Simulation summary

DFT-r2SCAN run on FeTaTi3 [C2/m, no. 12] finished: DOS(EF) = 1.12 per eV per atom
DFT-r2SCAN run on MnAgLa2Se5 [Cmcm, no. 63] finished: DOS(EF) = 0.27 per eV per atom